- a shorted capacitor of polar (Pca21) Hf0.5Zr0.5O2 (001) between RuAl(110) electrodes, 8 cation planes thick, ordered alloy, CsCl-type RuAl strained to fit the film, abrupt single-domain model, polarization counted from cubic fluorite, with 1/2 N added for each outermost cation at its top interface, polarized away from the top interface, at the interface that the polarization points toward: r2SCAN+rVV10 (remark: not checked against measurements; the film reconstructed here) distance from the film's outermost cations to the electrode's first plane 2.42 Å, buckling of the electrode's first plane 0.53 Å, Bader charge of the nearer half of the electrode 0.25 e/nm², mean Bader charge of the film's outermost O -1.38 e, greatest height of the film's O beyond its outermost cations 0.91 Å
- a shorted capacitor of tetragonal (P4mm) PbZr0.5Ti0.5O3 (001) between Rh(001) electrodes, 16 cation planes thick, ending in (Zr,Ti)O2 below and PbO above, ordered alloy, fcc Rh strained to fit the film, single domain, polarized away from the top interface, at the interface that the polarization points toward: r2SCAN+rVV10 (remark: not checked against measurements; the electrode is strained by up to 6.0%; an interface reacted) distance from the film's outermost cations to the electrode's first plane 2.32 Å, buckling of the electrode's first plane 0.60 Å, Bader charge of the nearer half of the electrode -1.74 e/nm², mean Bader charge of the film's outermost O -1.25 e, greatest height of the film's O beyond its outermost cations -0.13 Å
- w-AlN(0001) capacitor (Pt(111) electrodes, shorted, V = 0), 8 cation planes thick, fcc Pt strained to fit the film, single domain, with 1/3 F added for each outermost cation at its top interface, polarized toward the top interface, at the interface that the polarization points toward: r2SCAN+rVV10 (remark: not checked against measurements; an electrode reconstructed; the film reconstructed here) distance from the film's outermost cations to the electrode's first plane 2.42 Å, buckling of the electrode's first plane 0.19 Å, Bader charge of the nearer half of the electrode -5.38 e/nm², mean Bader charge of the film's outermost F -0.92 e, mean Bader charge of the film's outermost N -2.17 e, greatest height of the film's F beyond its outermost cations -1.62 Å
- short-circuited WN/wz-Al0.86Sc0.14N/WN heterostructure (N-terminated electrodes, all layers (0001)-oriented), 8 cation planes thick, ordered alloy with zigzag chains of the rarer cation, NiAs-type WN strained to fit the film, abrupt single-domain model, at the interface that the polarization points toward: r2SCAN+rVV10 (remark: not checked against measurements; an electrode reconstructed) distance from the film's outermost cations to the electrode's first plane 1.85 Å, buckling of the electrode's first plane 0.11 Å, Bader charge of the nearer half of the electrode -6.82 e/nm², mean Bader charge of the film's outermost N -2.27 e, greatest height of the film's N beyond its outermost cations -0.54 Å
- w-Al0.67Sc0.33N(0001) capacitor (Mo(110) electrodes, shorted, V = 0), 8 cation planes thick, ordered alloy with zigzag chains of the rarer cation, bcc Mo strained to fit the film, single domain, with Y in place of all the outermost cations at its top interface, polarized away from the top interface, at the interface that the polarization points toward: r2SCAN+rVV10 (remark: not checked against measurements) distance from the film's outermost cations to the electrode's first plane 2.59 Å, buckling of the electrode's first plane 0.42 Å, Bader charge of the nearer half of the electrode -3.33 e/nm², mean Bader charge of the film's outermost N -2.22 e, greatest height of the film's N beyond its outermost cations -0.37 Å
- short-circuited VN(111)/Zn0.67Mg0.33O(0001)/VN(111) capacitor with a wurtzite film and V-terminated electrodes, 8 cation planes thick, ordered alloy with zigzag chains of the rarer cation, rock-salt VN strained to fit the film, single domain, at the interface that the polarization points away from: r2SCAN+rVV10 (remark: not checked against measurements; an electrode reconstructed; an interface reacted) distance from the film's outermost cations to the electrode's first plane 2.43 Å, buckling of the electrode's first plane 0.03 Å, Bader charge of the nearer half of the electrode 8.86 e/nm², mean Bader charge of the film's outermost O -1.38 e, greatest height of the film's O beyond its outermost cations 1.10 Å
- polar o-phase (Pca21) Hf0.5Zr0.5O2 (001) layer between two grounded Si-terminated CoSi2 (001) contacts, 8 cation planes thick, ordered alloy, fluorite-type CoSi2 strained to fit the film, abrupt single-domain model, polarization counted from cubic fluorite, with 1/2 O added for each outermost cation at its top interface, polarized toward the top interface, at the interface that the polarization points away from: r2SCAN+rVV10 (remark: not checked against measurements; the electrode is strained by up to 5.1%) distance from the film's outermost cations to the electrode's first plane 2.83 Å, buckling of the electrode's first plane 0.11 Å, Bader charge of the nearer half of the electrode 3.99 e/nm², mean Bader charge of the film's outermost O -1.50 e, greatest height of the film's O beyond its outermost cations 1.21 Å
- ferroelectric Pca2_1 Hf0.5Zr0.5O2(111) film sandwiched between Ru(0001) electrodes under short-circuit conditions, 6 cation planes thick, ordered alloy, hcp Ru strained to fit the film, abrupt single-domain model, polarization counted from cubic fluorite, with Mo in place of the metal of the electrode's first plane at its top interface, polarized toward the top interface, at the interface that the polarization points away from: r2SCAN+rVV10 (remark: not checked against measurements) distance from the film's outermost cations to the electrode's first plane 2.86 Å, buckling of the electrode's first plane 0.15 Å, Bader charge of the nearer half of the electrode 1.27 e/nm², mean Bader charge of the film's outermost O -1.25 e, greatest height of the film's O beyond its outermost cations 0.94 Å
- short-circuited Pt(110)/Hf0.5Zr0.5O2(100)/Pt(110) capacitor with a tetragonal (P42/nmc) film, 8 cation planes thick, ordered alloy, clamped to the polar phase's lattice, pseudocubic indices, fourfold axis in the plane along the polar phase's long axis, fcc Pt strained to fit the film, abrupt single-domain model, at the wider of its two interfaces: r2SCAN+rVV10 (remark: not checked against measurements; the electrode is strained by up to 5.7%; an electrode reconstructed; the film reconstructed here) distance from the film's outermost cations to the electrode's first plane 2.60 Å, buckling of the electrode's first plane 0.73 Å, Bader charge of the nearer half of the electrode -0.54 e/nm², mean Bader charge of the film's outermost O -1.14 e, greatest height of the film's O beyond its outermost cations 1.10 Å
- short-circuited ZrB2/wz-Zn0.67Mg0.33O/ZrB2 heterostructure (Zr-terminated electrodes, all layers (0001)-oriented), 8 cation planes thick, ordered alloy with zigzag chains of the rarer cation, AlB2-type ZrB2 strained to fit the film, single domain, at the interface that the polarization points away from: r2SCAN+rVV10 (remark: not checked against measurements; an interface reacted) distance from the film's outermost cations to the electrode's first plane 2.66 Å, buckling of the electrode's first plane 0.04 Å, Bader charge of the nearer half of the electrode 8.65 e/nm², mean Bader charge of the film's outermost O -1.40 e, greatest height of the film's O beyond its outermost cations 1.51 Å
- short-circuited RuAl(001)/Ga0.67Sc0.33N(0001)/RuAl(001) capacitor with a wurtzite film and Ru-terminated electrodes, 8 cation planes thick, ordered alloy with zigzag chains of the rarer cation, CsCl-type RuAl strained to fit the film, single domain, at the interface that the polarization points away from: r2SCAN+rVV10 (remark: not checked against measurements; an interface reacted) distance from the film's outermost cations to the electrode's first plane 2.44 Å, buckling of the electrode's first plane 0.21 Å, Bader charge of the nearer half of the electrode 2.31 e/nm², mean Bader charge of the film's outermost N -1.51 e, greatest height of the film's N beyond its outermost cations 0.78 Å
- shorted VN/KNbO3/VN ferroelectric capacitor (tetragonal P4mm film, all layers (001)-oriented), 16 cation planes thick, ending in NbO2 below and KO above, rock-salt VN strained to fit the film, started as one domain, polarized away from the top interface, at the interface that the polarization points toward: r2SCAN+rVV10 (remark: not checked against measurements) distance from the film's outermost cations to the electrode's first plane 2.08 Å, buckling of the electrode's first plane 0.23 Å, Bader charge of the nearer half of the electrode 1.17 e/nm², mean Bader charge of the film's outermost O -1.25 e, greatest height of the film's O beyond its outermost cations -0.02 Å
- Re(0001)/w-Ga0.67Sc0.33N(0001)/Re(0001) junction in short circuit, 8 cation planes thick, ordered alloy with zigzag chains of the rarer cation, hcp Re strained to fit the film, single domain, at the interface that the polarization points away from: r2SCAN+rVV10 (remark: not checked against measurements; an interface reacted) distance from the film's outermost cations to the electrode's first plane 2.42 Å, buckling of the electrode's first plane 0.21 Å, Bader charge of the nearer half of the electrode 5.16 e/nm², mean Bader charge of the film's outermost N -1.46 e, greatest height of the film's N beyond its outermost cations 1.24 Å
- short-circuited ZrB2/wz-Ga0.67Sc0.33N/ZrB2 heterostructure (Zr-terminated electrodes, all layers (0001)-oriented), 8 cation planes thick, ordered alloy with zigzag chains of the rarer cation, AlB2-type ZrB2 strained to fit the film, single domain, at the interface that the polarization points away from: r2SCAN+rVV10 (remark: not checked against measurements; an interface reacted) distance from the film's outermost cations to the electrode's first plane 2.41 Å, buckling of the electrode's first plane 0.00 Å, Bader charge of the nearer half of the electrode 6.69 e/nm², mean Bader charge of the film's outermost N -1.80 e, greatest height of the film's N beyond its outermost cations 0.78 Å
- Ru(0001)/w-AlN(0001)/Ru(0001) junction in short circuit, 8 cation planes thick, hcp Ru strained to fit the film, abrupt single-domain model, with 1/3 H added for each outermost cation at its top interface, polarized toward the top interface, at the interface that the polarization points toward: r2SCAN+rVV10 (remark: not checked against measurements) distance from the film's outermost cations to the electrode's first plane 2.53 Å, buckling of the electrode's first plane 0.03 Å, Bader charge of the nearer half of the electrode -4.34 e/nm², mean Bader charge of the film's outermost H -0.32 e, mean Bader charge of the film's outermost N -2.38 e, greatest height of the film's H beyond its outermost cations 1.57 Å